optB88-vdW//rev-vdW-DF2 gives cyclo[CCCH(O)CHCHCH](ads) → CCHCHCHCH(C)O(ads) on Ru(10-15) (remark: not checked against measurements) a reaction energy E<sub>rxn</sub>, non-interacting separate adsorbates of -0.39 eV.

r2SCAN + a Boltzmann size-effect model gives In1 Pd3 in Pm-3m ((001)-oriented single crystal, current in the (001) plane at 90° to [100], completely diffuse boundary scattering at the surfaces) (remark: not checked against measurements; its bulk resistivity comes from a calculation that missed its lab check) a 295 K resistivity of a square nanowire, 5 nm × 5 nm cross-section of 32.2 μΩ cm, a 295 K resistivity of a square nanowire, 10 nm × 10 nm cross-section of 21.4 μΩ cm and a 295 K resistivity of a square nanowire, 20 nm × 20 nm cross-section of 15.7 μΩ cm.

r2SCAN on HSE06 geometries gives interstitial O in MgO (magnesium monoxide) (q = +1, S = 1/2, ~C_2h) a total spin population on the Mg atoms of 0.00 electrons and a total spin population on the O atoms of 1.00 electrons.

HSE06+rVV10 on r2SCAN+rVV10 geometries gives an isolated Mo atom on suspended defect-free single-layer 2H-WSe<sub>2</sub>, strained 4% biaxially in tension (initial adsorption site, periodic layer of 81 atoms per supercell) (remark: the spin state depends on the k-mesh) an E<sub>HOMO</sub> − E<sub>vac</sub> (atom side) of -4.23 eV and a LUMO energy referenced to vacuum at the atom-bearing face of -3.89 eV.

r2SCAN ΔSCF on r2SCAN+rVV10 geometries gives a surface Ru atom (bonded to 6 Al and 4 Ru, and to Cl of the adsorbate; 0.1 Å above the adsorbate-free surface's top heavy atom; one of 2 alike) beside reacted AlMe2Cl (split into C2H6Al (on Ru) and Cl (on Al and Ru)) on bare RuAl(110) (coverage 1.00 per nm²) (remark: its lab check passed, but had no case like this; its calibration, in a metal, may not carry over; other products may be lower) a Ru 3d5/2 core-level binding energy relative to E<sub>F</sub> (calibrated against one experimental peak) of 278.61 eV.

r2SCAN+rVV10 predicts that a 3-atom Co cluster on the bare TiC(100) surface (lowest-energy flat-lying configuration) has a closest Co···Co contact within the cluster of 2.26 Å, a shortest distance to a surface C atom of 1.82 Å, a q<sub>B</sub>(cluster) of 0.41 e, a cluster net spin magnetic moment from Hirshfeld analysis of 6.2 μB and a binding energy of the cluster to the surface, relative to the free cluster in the same frozen geometry (positive if bound) of 6.95 eV.

HISS gives substitutional F on the O site in amorphous In-Zn-O (In:Zn = 1:2) (site mean) (remark: a learned potential made the glass; not checked against measurements; some sites trap no further electrons; some of its traps are shallow in r2SCAN, and may ionise in a larger cell) a charge-state transition level (1+/1−) under the CBM of -0.74 eV.

r2SCAN+rVV10 + harmonic transition-state theory on rescaled r2SCAN geometries and vibrations predicts that N migration by the interstitial mechanism in TiAl in P4/mmm (in the fastest direction, within the (001) plane, under 1 bar of N2, as if the solution stayed dilute and no compound formed) (remark: not checked against measurements; run without spin, though r2SCAN would give the crystal moments; reaching this path from the most stable site may cost more; beyond the dilute limit, so only a formal value) has a log₁₀[Φ/(atoms m⁻¹ s⁻¹)] at 100 °C of 21.2, a log₁₀[Φ/(atoms m⁻¹ s⁻¹)] at 400 °C of 19.7 and a log₁₀[Φ/(atoms m⁻¹ s⁻¹)] at 800 °C of 19.0.

scalar-relativistic MP2 predicts that an isolated pair of neutral Ar and Ti atoms (lowest electronic state found, relative to the separate atoms) (remark: not checked against measurements; less sure, as one determinant describes the pair poorly) has an E<sub>int</sub> at R = 0.6 Å of 518.0 eV.

DFT-r2SCAN predicts that a Ga atom (bonded to 4 O at 1.85 to 1.97 Å) in amorphous InGaZnO<sub>4</sub> with a low mass density of 5.24 g cm⁻³ (sample 1, generated by quenching, no defect introduced) (remark: such values missed their lab check; a learned potential made the glass) has a ⁷¹Ga quadrupolar coupling constant C_Q of -22.0 MHz and a η (EFG) of 0.67.

r2SCAN+rVV10 gives a Ru atom (bonded to 4 O) of intact adsorbed RuO4 on TiN(111), with a full layer of O in the places of the next N, and H on one O in three (coverage 1.08 per nm²) (remark: an idealized termination; partly dissociated, with a bond stretched by over 18%; a bond of the surface opens) a shortest Ru–O bond length of 1.64 Å, a max. Ru-O bond distance of 2.01 Å and a Δz above the uppermost heavy atom of the adsorbate-free surface of 3.4 Å.

rev-vdW-DF2 predicts that the reaction MoO(acac)* → Mo(acac)* + O* on Mo(110) (acac: acetylacetonate) (remark: this method puts whole depositions too far uphill) has a reaction energy E<sub>rxn</sub>, non-interacting separate adsorbates of 0.27 eV.

r2SCAN+rVV10 predicts that bare AlN(10-10) following hydrogen adsorption, 8.6 × 10¹⁴ cm⁻² H added (surface area of 0.93 nm² per cell) (remark: from a provisional projection) has a H-Al ICOHP (avg.), added H attached to 1 Al of -5.64 eV and an ICOBI bond index of the H–Al bonds, averaged over added H with Al coordination number 1 of 0.83.

DFT-r2SCAN gives an O atom (bonded to 3 In and 1 Ga; 2.71 Å from the defect) at an O vacancy holding two H (charge 0; as two H on metals; the missing O was bonded to 3 In; nearest metals In at 1.9 Å, In at 2.1 Å, In at 2.1 Å, In at 3.7 Å and In at 3.7 Å) in amorphous oxide of In and Ga in the atomic ratio 3:1 (remark: not checked against measurements; a learned potential made the glass; with the core hole its sign may differ) a ΔE<sub>B</sub>(O 1s, initial state) with respect to the pristine-film O average of 0.14 eV and a change in the atom's initial-state O 1s binding energy on introducing the defect of -0.01 eV.

r2SCAN+rVV10 gives HfCl4 adsorbed on a full inhibitor layer of butanethiol (bound by BuSH + OH* → C4H9S* + H2O; 3.1 per nm²) on amorphous Ta<sub>2</sub>O<sub>5</sub> film surface with an areal OH density of 4.7/nm² (A = 1.27 nm² per cell) (remark: one patch of a glass that a learned potential made; the slab has a lower form) a shortest distance from the molecule's Cl to the surface's Ta of 2.96 Å, a shortest distance from the molecule's Hf to an inhibitor's S of 2.72 Å, a shortest distance from the molecule's Hf to the surface's O of 2.25 Å, a Hf height of the precursor above the pristine layer's top heavy atom of -2.1 Å and a Bader net charge of the adsorbate of -0.11 e.

optB88-vdW//rev-vdW-DF2 gives cyclo[CCCHCHCH]* → CCHCHCHC* on Al-terminated Al<sub>3</sub>Ti(110) (remark: the same calculation in rev-vdW-DF2 missed its lab check) a barrier height from the adsorbed reactant to the transition state of 0.49 eV.

DFT-PBEsol gives L12 ZrIr<sub>3</sub> in Pm-3m (remark: not checked against measurements) a (ħω_p)² of 38.8 eV².

r2SCAN+SOC predicts that Heusler YPd<sub>2</sub>Pb (geometry optimized at the r²SCAN level) (remark: the lattice has imaginary phonons at 295 K in one or more functionals) has a Sharvin conductance per unit area through the (001) plane of 0.507 ×10¹⁵ S/m², a Sharvin conductance per unit area through the (110) plane of 0.510 ×10¹⁵ S/m² and a Sharvin conductance per unit area through the (111) plane of 0.519 ×10¹⁵ S/m².

rev-vdW-DF2 gives the band of the twist of NH2 bonded to two Si (mixed with the Mo-N stretch of N bonded to Mo and Si; the higher in wavenumber of 2 such; one mode per cell) at the reacting site after the step N-H* + MoF6 → N-MoF5* + HF on β-Si3N4(0001) with 6.0 NH2 and 6.0 NH per nm² (1.5 nm² cell) (remark: such values missed their lab check in r2SCAN+rVV10; the product may have lower forms) a harmonic vibrational wavenumber ν̃ of 1121 cm-1.

DFT-r2SCAN predicts that an O atom (bonded to 2 In and 1 Ga; 3.89 Å from the defect) at an O vacancy holding two H (charge 0; as two H on metals; the missing O was bonded to 1 In and 3 Zn; nearest metals Zn at 1.9 Å, Zn at 2.1 Å, In at 2.1 Å, Zn at 2.8 Å and Zn at 3.3 Å) in amorphous InGaZnO_x (In/Ga/Zn molar ratio 3/1/1) (remark: such values missed their lab check; a learned potential made the glass) has a ¹⁷O quadrupole coupling C_Q (eQV_zz/h) of -3.87 MHz and a η (EFG) of 0.80.

scalar-relativistic r2SCAN gives an isolated neutral He–Ru atom pair (in the lowest electronic state located) a ΔE from the lowest to the next-lowest electronic configuration found at R = 2.6 Å of 0.05 eV, a ΔE from the lowest to the next-lowest electronic configuration found at R = 2.8 Å of 0.03 eV and a ΔE from the lowest to the next-lowest electronic configuration found at R = 3 Å of 0.02 eV.

rev-vdW-DF2//r2SCAN+rVV10 gives the reaction GeH4 → GeH3* + H* (with the H going to the surface's O, opening one of the surface's Si-O bonds) on dried a-SiO<sub>2</sub> with strained, exposed Si sites and 1.4 free OH/nm² (A = 1.45 nm² per cell) (remark: not checked against measurements; one patch of a glass that a learned potential made; the slab has a lower form) an energy change of reaction from isolated reactants to adsorbed products of -1.05 eV.

r2SCAN+rVV10//rev-vdW-DF2 predicts that Rh(CH<sub>2</sub>CHCH<sub>2</sub>)(CO)* → Rh(CH<sub>2</sub>CHCH<sub>2</sub>)* + CO* on Si-terminated RhSi(011) (MnP type, lattice parameters b < a < c) (remark: the same calculation in rev-vdW-DF2 missed its lab check; only an estimate, as no saddle converged) has a barrier height from the adsorbed reactant to the transition state of 1.59 eV.

r2SCAN+rVV10 gives the band of the rock of AsH2 bonded to Ge (one mode per cell) at the reacting site after the step AsH3(g) + H* → AsH2* + H2(g) (at a surface Ge atom) on H-terminated Ge(111) (in-plane cell area of 1.2 nm²) (remark: the product may have lower forms) a harmonic vibrational wavenumber ν̃ of 616 cm-1 and a harmonic band position after H → D exchange of 441 cm-1.